DFT results

amorphous InGaZnO4, O atom (bonded to 2 Ga and 1 Zn; 2.91 Å from the defect) at interstitial H (charge -1; as H on metal; nearest metals Ga at 1.6 Å, Ga at 2.6 Å, In at 2.7 Å, Zn at 2.9 Å and Ga at 3.0 Å)
functional: r2SCAN meta-GGA
remark: such values missed their lab check; a learned potential made the glass; usually not the lowest form at this charge
nuclear quadrupole coupling constant C_Q of ¹⁷O: 5.16 MHz
electric field gradient asymmetry parameter: 0.46

SiHCl3 adsorbed on Si-terminated C49-TiSi2(021) (axes a < c < b)
functional: optB88-vdW//rev-vdW-DF2
remark: the same calculation in rev-vdW-DF2 missed its lab check
binding energy to the surface (negative if bound): -0.45 eV
formation energy referenced to gas-phase HCl, SiH<sub>4</sub> and H<sub>2</sub>: -2.94 eV

a-C:H (36 at.% H, C<sub>96</sub>H<sub>54</sub>), one triplet O2 molecule, solute at rest in its lowest-energy site in one amorphous cell, centred 2.17 Å from the nearest atom of the solute-free host, minimum solute–host separation r(O–H) = 2.18 Å
functional: r²SCAN+rVV10
remark: the glass is a bond-switching model; the search can miss sites where the gas takes an electron or reacts
highest harmonic vibrational wavenumber of the guest in the rigid glass: 1440 cm⁻¹
harmonic wavenumber ν̃ of the 2nd highest guest mode in a rigid glass matrix: 220 cm⁻¹
3rd highest harmonic frequency of the guest (host atoms fixed): 180 cm⁻¹
4th highest guest harmonic frequency in the frozen-host approximation: 160 cm⁻¹
5th highest guest harmonic frequency in the frozen-host approximation: 140 cm⁻¹
6th highest guest harmonic frequency in the frozen-host approximation: 50 cm⁻¹

gaseous GeF(NH2)⁺, doublet, cation of: amidofluorogermanium
functional: ωB97X-D3(BJ)
q<sub>Hirshfeld</sub>(Ge): 0.78 e
q<sub>Hirshfeld</sub>(F): -0.18 e
Hirshfeld charge of the amido ligand: 0.40 e
Hirshfeld atomic spin population of germanium: 0.03
Hirshfeld atomic spin population of fluorine: 0.01
Hirshfeld spin population on the NH2 ligand: 0.96

the gas-phase ion-pair formation e⁻ + Ta(O)Me → TaMe⁺ + O⁻ + e⁻
functional: PBE0-D3(BJ)//ωB97X-D3(BJ)
remark: not checked against measurements
thermodynamic threshold (T = 0 K): 13.30 eV

Lu<sub>3</sub>Ru<sub>2</sub>Ge<sub>3</sub> (space group No. 63), structure optimized with r2SCAN, axes chosen so that c > b > a
functional: r²SCAN + SOC
ρ₀λ product along a (constant mean free path approximation): 20.8 ×10⁻¹⁶ Ω m²
ρλ along the b axis at constant λ: 41.3 ×10⁻¹⁶ Ω m²
ρλ along the c axis at constant λ: 60.6 ×10⁻¹⁶ Ω m²
ρ<sub>0λ</sub> from the directionally averaged conductivity in the constant-mean-free-path approximation: 33.8 ×10⁻¹⁶ Ω m²

amorphous Si3N4 with 4.3 NH2 and 4.3 NH per nm², (cyclopentadienyl)tris(dimethylamido)hafnium adsorbed on a full inhibitor layer of pivalic acid (bound by tBuCOOH + NH2* → C5H9O2* + NH3; 3.4 per nm²), less one molecule per cell,, 1.16 nm² cell, gas at 10 Pa
functional: transition-state theory on optB88-vdW//r²SCAN+rVV10
remark: not checked against measurements; one patch of a glass that a learned potential made; the slab has a lower form; with estimated vibrations
log10(θ) at adsorption-desorption equilibrium for the intact molecule, 250 °C, reactions ignored: -5.1

O-covered Ir(111) (0.25 ML, fcc sites, 2×2), C atom (in C2H5; bonded to 3 H and C; one of 2 alike) of reacted GaEt3 (split into C2H5Ga (on Ir and O), C2H5 (on O) and C2H5 (on Ir)), θ = 0.98 nm⁻²
functional: r²SCAN ΔSCF on r²SCAN+rVV10 geometries
remark: its lab check passed, but had no case like this; other products may be lower
binding energy E<sub>b</sub> of the carbon 1s level with respect to the Fermi energy after calibration to one experimental line: 283.46 eV

dimerized Si(100) (2×1) with a monolayer of F, one on each dimer atom, N atom (bonded to 2 H and N; donating an H bond to F) of intact adsorbed N2H4, θ = 0.85 nm⁻²
functional: r²SCAN ΔSCF on r²SCAN+rVV10 geometries
remark: not checked against measurements
N 1s core-level shift with respect to N bound to 2 H and another N in gaseous N<sub>2</sub>H<sub>4</sub>: 0.44 eV
initial-state contribution to the N 1s core-level shift relative to N bonded to 2 H and N in gas-phase N<sub>2</sub>H<sub>4</sub>: 2.73 eV
N 1s BE shift due to final-state effects (ref. N bound to 2 H and N in N<sub>2</sub>H<sub>4</sub> vapour): -2.29 eV

amorphous In-Ga-Zn oxide (In:Ga:Zn = 2:1:3), O atom (bonded to 1 In and 3 Zn at 1.96 to 2.12 Å), defect-free, quenched sample 1
functional: HSE06 on r²SCAN geometries
remark: such values missed their lab check; a learned potential made the glass
nuclear quadrupole coupling constant C_Q of ¹⁷O: 1.77 MHz

SiO<sub>2</sub> (amorphous, Si-CH<sub>3</sub> coverage 4.1 nm⁻²), C atom (in a molecule with no bond to the surface; bonded to N and 2 C; C-N 1.36 Å, C-C 1.39 to 1.41 Å) of intact adsorbed benzotriazole, θ = 0.69 nm⁻²
functional: PBEsol ΔSCF on r²SCAN+rVV10 geometries
remark: its lab check passed, but had no case like this; one small patch, and a learned potential made the glass
C 1s core ionization energy (relative to the vacuum level of the surface with no adsorbate, calibrated using one experimental peak): 290.50 eV

the reaction Al(dmap)I* → Al(dmap)* + I* on Al/Ni-terminated NiAl(110), dmap: 1-dimethylamino-2-propoxide
functional: optB88-vdW//rev-vdW-DF2
remark: this method puts whole depositions too far uphill
reaction energy at infinite separation of the adsorbed species: 0.43 eV

an O vacancy with added 2 H near the interface of amorphous HfO2 on amorphous InGaZnO4, 0.0 Å into the amorphous HfO2 from interface 1
functional: HSE06 hybrid DFT
remark: one site in one model; the passivant doesn't stay bonded at the defect; the defect moves or rebonds away from this site; this method missed its lab check
A<sub>iso</sub>(115In) of the atom with the highest spin population, q = +3: 8923.0 MHz

cyclo[CH(SiH<sub>3</sub>)CHCHCHCH] adsorbate on the Si-terminated (111) surface of NiSi<sub>2</sub>
functional: RPBE//rev-vdW-DF2
remark: the same calculation in rev-vdW-DF2 missed its lab check
binding energy to the surface (negative if bound): -0.21 eV
formation energy referenced to gas-phase SiH<sub>4</sub>, CH<sub>4</sub> and H<sub>2</sub>: 6.46 eV

bare (110) face of molybdenum, reaction Mo(CO)6 → Mo(CO)5* + CO* at a full inhibitor layer of pivalic acid (bound by tBuCOOH → C5H9O* + O* + ½ H2; 2.6 per nm²), 1.54 nm² supercell, gas pressure 10 Pa
functional: transition-state theory on rev-vdW-DF2//r²SCAN+rVV10
remark: not checked against measurements; with estimated vibrations
log10 of the surface reaction rate constant relative to the adsorbed state, k in s⁻¹, T = 250 °C: -15.9

gaseous LaH(NHMe)2, name: hydridobis(methylamido)lanthanum
functional: ωB97X-D3(BJ)
La(center)–H(ligand) distance: 2.194 Å
La(center)–N(ligand) distance: 2.281 Å
θ_H-La-N: 118 degrees
∠N–La–N: 125 degrees